Calculated properties

* strontium hexahydroxozincate [P21/c]: r²SCAN square root of the per-axis mean-square displacement (MSD) of Sr at 298 K 0.097 angstrom, square root of the per-axis mean-square displacement (MSD) of Zn at 298 K 0.124 angstrom, square root of the per-axis mean-square displacement (MSD) of O at 298 K 0.113 angstrom, square root of the per-axis mean-square displacement (MSD) of H at 298 K 0.161 angstrom
* FrH5K4 [C2/m]: r2SCAN+rVV10 square root of the per-axis mean-square displacement (MSD) of Fr at 298 K 0.176 angstrom, square root of the per-axis mean-square displacement (MSD) of K at 298 K 0.167 angstrom, square root of the per-axis mean-square displacement (MSD) of H at 298 K 0.213 angstrom
* NaLiNi(PO4)F [P21/c]: r2SCAN+U square root of the per-axis mean-square displacement (MSD) of Na at 298 K 0.120 angstrom, square root of the per-axis mean-square displacement (MSD) of Li at 298 K 0.114 angstrom, square root of the per-axis mean-square displacement (MSD) of Ni at 298 K 0.072 angstrom, square root of the per-axis mean-square displacement (MSD) of P at 298 K 0.067 angstrom, square root of the per-axis mean-square displacement (MSD) of O at 298 K 0.096 angstrom, square root of the per-axis mean-square displacement (MSD) of F at 298 K 0.093 angstrom
* Ba3P4Si2 [C2/c]: r2SCAN+rVV10 square root of the per-axis mean-square displacement (MSD) of Ba at 298 K 0.114 angstrom, square root of the per-axis mean-square displacement (MSD) of Si at 298 K 0.091 angstrom, square root of the per-axis mean-square displacement (MSD) of P at 298 K 0.100 angstrom
* MgO8P2SrV [P-1]: r2SCAN+U square root of the per-axis mean-square displacement (MSD) of Sr at 298 K 0.090 angstrom, square root of the per-axis mean-square displacement (MSD) of Mg at 298 K 0.093 angstrom, square root of the per-axis mean-square displacement (MSD) of V at 298 K 0.074 angstrom, square root of the per-axis mean-square displacement (MSD) of P at 298 K 0.072 angstrom, square root of the per-axis mean-square displacement (MSD) of O at 298 K 0.093 angstrom
* Ag3Pt [Pm-3m]: r²SCAN square root of the per-axis mean-square displacement (MSD) of Pt at 298 K 0.085 angstrom, square root of the per-axis mean-square displacement (MSD) of Ag at 298 K 0.087 angstrom
* La4MgSi3O13 [P63]: r²SCAN square root of the per-axis mean-square displacement (MSD) of La at 298 K 0.071 angstrom, square root of the per-axis mean-square displacement (MSD) of Mg at 298 K 0.089 angstrom, square root of the per-axis mean-square displacement (MSD) of Si at 298 K 0.067 angstrom, square root of the per-axis mean-square displacement (MSD) of O at 298 K 0.092 angstrom
* Ba2CaCu3F14 [C2/c]: r²SCAN square root of the per-axis mean-square displacement (MSD) of Ba at 298 K 0.101 angstrom, square root of the per-axis mean-square displacement (MSD) of Ca at 298 K 0.092 angstrom, square root of the per-axis mean-square displacement (MSD) of Cu at 298 K 0.083 angstrom, square root of the per-axis mean-square displacement (MSD) of F at 298 K 0.115 angstrom
* CsH3Mg [R-3m]: r²SCAN square root of the per-axis mean-square displacement (MSD) of Cs at 298 K 0.128 angstrom, square root of the per-axis mean-square displacement (MSD) of Mg at 298 K 0.110 angstrom, square root of the per-axis mean-square displacement (MSD) of H at 298 K 0.169 angstrom
* BCs3P2 [C2/c]: r2SCAN+rVV10 square root of the per-axis mean-square displacement (MSD) of Cs at 298 K 0.175 angstrom, square root of the per-axis mean-square displacement (MSD) of B at 298 K 0.141 angstrom, square root of the per-axis mean-square displacement (MSD) of P at 298 K 0.167 angstrom
* B2CoW2 [Immm]: r²SCAN square root of the per-axis mean-square displacement (MSD) of W at 298 K 0.044 angstrom, square root of the per-axis mean-square displacement (MSD) of Co at 298 K 0.051 angstrom, square root of the per-axis mean-square displacement (MSD) of B at 298 K 0.063 angstrom
* aluminum tetraoxycarbide [Cmc21]: r²SCAN square root of the per-axis mean-square displacement (MSD) of Al at 298 K 0.064 angstrom, square root of the per-axis mean-square displacement (MSD) of C at 298 K 0.066 angstrom, square root of the per-axis mean-square displacement (MSD) of O at 298 K 0.076 angstrom